Calculated properties

Q: What does BEEF-vdW on rev-vdW-DF2 geometries give for an ordered monolayer of the alkyne C14H26 (R-C≡CH → RCC* + ½ H2, R = dodecyl) on bare Co(0001) (remark: this kind of calculation missed its lab check)?
A: The optimal packing density among 3.81, 4.76 and 5.44 (lowest energy per molecule) is 4.76 molecules/nm².

Task: estimate the optB88-vdW on rev-vdW-DF2 geometries result for an ordered monolayer of the carboxylic acid C13H26O2 (R-COOH → RCOO* + ½ H2, R = dodecyl) on pristine (111) facet of Ag (remark: this kind of calculation missed its lab check).
Answer: optimal packing density among 3.97, 4.63 and 5.56 (lowest energy per molecule) 5.56 molecules/nm²

Task: estimate the r²SCAN+rVV10 on rev-vdW-DF2 geometries result for an ordered monolayer of the thiol C11H24OS (R-SH → RS* + ½ H2, R = 11-hydroxyundecyl) on pristine (100) facet of Cu (remark: this kind of calculation missed its lab check; without the metal adatoms that real thiolates bind).
Answer: optimal packing density among 3.94, 4.51 and 5.26 (lowest energy per molecule) 3.94 molecules/nm²

Q: What does r²SCAN+rVV10 on rev-vdW-DF2 geometries give for an ordered monolayer of the phosphonic acid C11H25O3P (R-PO(OH)2 → RPO3H* + H*, R = undecyl, H* on a surface anion) on clean (001) surface of monoclinic HfO2 (remark: this kind of calculation missed its lab check; at one density or more, includes a rearrangement of the surface; at one density or more, protons moved, so the layer isn't quite the equation's product)?
A: The packing density with the lower energy per molecule (2.53 vs. 3.79) is 2.53 molecules/nm².

Task: estimate the BEEF-vdW on rev-vdW-DF2 geometries result for an ordered monolayer of the thiol C6H5F9S (R-SH → RS* + ½ H2, R = 1H,1H,2H,2H-perfluorohexyl) on pristine (110) facet of W (remark: this kind of calculation missed its lab check).
Answer: optimal packing density among 2.36, 2.83 and 3.54 (lowest energy per molecule) 2.83 molecules/nm²

Q: What does r²SCAN+rVV10 on rev-vdW-DF2 geometries give for an ordered monolayer of the sulfonic acid C8H18O3S (R-SO3H → RSO3* + H*, R = octyl, H* on a surface anion) on TiO2 (anatase, (101) surface, no adsorbates) (remark: this kind of calculation missed its lab check)?
A: The optimal packing density among 2.58, 3.45 and 5.17 (lowest energy per molecule) is 2.58 molecules/nm².

Q: What does BEEF-vdW on rev-vdW-DF2 geometries give for an ordered monolayer of the phosphonic acid C11H25O4P (R-PO(OH)2 → RPO3H* + H*, R = 11-hydroxyundecyl, H* on a surface anion) on clean (001) surface of monoclinic WO3 (remark: this kind of calculation missed its lab check; at one density or more, protons moved, so the layer isn't quite the equation's product)?
A: The packing density with the lower energy per molecule (1.84 vs. 3.69) is 1.84 molecules/nm².

Q: What does rev-vdW-DF2 give for an ordered monolayer of the thiol C12H23F3S (R-SH → RS* + H*, R = 12,12,12-trifluorododecyl, H* on a surface anion) on bare Cu2O(111) (remark: this kind of calculation missed its lab check; a non-stoichiometric surface may be more stable; at one density or more, includes a rearrangement of the surface)?
A: The packing density with the lower energy per molecule (2.15 vs. 3.23) is 2.15 molecules/nm².

Task: estimate the rev-vdW-DF2 result for an ordered monolayer of the carboxylic acid C12H24O3 (R-COOH → RCOO* + H*, R = 11-hydroxyundecyl, H* on a surface anion) on clean α-Al2O3(0001) surface (remark: this kind of calculation missed its lab check).
Answer: optimal packing density among 2.56, 3.41 and 5.11 (lowest energy per molecule) 3.41 molecules/nm²

Task: estimate the BEEF-vdW on rev-vdW-DF2 geometries result for an ordered monolayer of the phosphonic acid C6H7O3P (R-PO(OH)2 → RPO3H* + ½ H2, R = phenyl) on unmodified TiN (100) surface (remark: this kind of calculation missed its lab check).
Answer: optimal packing density among 3.2, 3.74 and 4.48 (lowest energy per molecule) 3.74 molecules/nm²

Q: What does optB88-vdW on rev-vdW-DF2 geometries give for an ordered monolayer of the phosphonic acid C8H19O3P (R-PO(OH)2 → RPO3H* + H*, R = octyl, H* on a surface anion) on clean (-111) surface of monoclinic ZrO2 (remark: this kind of calculation missed its lab check; at one density or more, a proton has passed between the heads, so the equation gives their average form; at one density or more, protons moved, so the layer isn't quite the equation's product)?
A: The packing density with the lower energy per molecule (2.25 vs. 4.51) is 2.25 molecules/nm².

Task: estimate the r²SCAN+rVV10 on rev-vdW-DF2 geometries result for an ordered monolayer of the sulfonic acid C12H26O3S (R-SO3H → RSO3* + ½ H2, R = dodecyl) on bare Ru(0001) (remark: this kind of calculation missed its lab check).
Answer: optimal packing density among 3.17, 3.97 and 4.54 (lowest energy per molecule) 4.54 molecules/nm²

Task: estimate the optB88-vdW on rev-vdW-DF2 geometries result for an ordered monolayer of the thiol C10H5F17S (R-SH → RS* + ½ H2, R = 1H,1H,2H,2H-perfluorodecyl) on bare Mo(110) (remark: this kind of calculation missed its lab check).
Answer: optimal packing density among 2.38, 2.86 and 3.58 (lowest energy per molecule) 2.86 molecules/nm²